Calculated properties

HSE predicts that orthorhombic GeNiV (001) [Pnma] (thickness t = 3.5 Å) (remark: doubtful: it includes the strain energy of another functional's geometry) has a surface formation energy of 1.9 J m⁻².

PBEsol+SOC gives cobalt at the indium position in β-indium(II) selenide (1/16 substitution) a total spin moment ms of the cell of 2.008 Bohr magnetons, a maximum spin magnetic moment on a single atom of 1.893 Bohr magnetons and a maximum on-site orbital magnetic moment (absolute value) of 0.192 Bohr magnetons.

GGA-PBEsol gives rhombohedral Pb4S4SnTe (11-20) [R3m] (thickness t = 4.2 Å) a theoretical Eg of 1.4 eV.

HSE gives a neutral vacancy on the magnesium sublattice in a sheet of MgO4Sn3 (supercell size: 32 atoms) (remark: doubtful) an EA of 4.3 eV.

GGA-PBEsol gives a neutral Zr vacancy (14-fold site) in Zr2Ga [P63/mmc] (36-atom cell, Ga-rich) a formation enthalpy of 0.6 eV.

HSEsol predicts that tetragonal F3InTl (100) [I4/mmm] (thickness t = 8.6 Å) has an EA of 2.7 eV.

HSE predicts that hexagonal AgAs2AuBa2 (11-20) [P-6m2] (thickness t = 9.1 Å) has an EA of 2.7 eV.

r²SCAN+D3(BJ) predicts that tetragonal MgSe3Zn2 (100) [I-4m2] (thickness t = 4.0 Å) has a surface formation energy of 0.5 J m⁻².

r²SCAN predicts that a neutral phosphorus self-interstitial in monoclinic PPt6Y2 [C2/m] (vs. pure elements, 36 atoms/cell) has a formation enthalpy of 1.4 eV.

optPBE-vdW gives gallium at the tantalum position in α-ditantalum carbide (1/18 substitution) a DOS within ~0.4 eV of EF of 0.312 states/eV per atom.

r²SCAN predicts that the (10-11) surface of rhombohedral diyttrium triselenide (Y2Se3) [R-3c] (thickness t = 8.8 Å) has an EA of 4.3 eV.

LDA predicts that a neutral vacancy on the magnesium sublattice (site 2 of 2) in monoclinic ordered Mg0.5Zn0.5Se [Cm] (+0.8% equibiaxial strain in (10-10) ∥ cubic {211}, supercell size: 32 atoms, pure elemental reservoirs) (remark: doubtful: it includes the strain energy of another functional's geometry) has a formation enthalpy of 5.0 eV.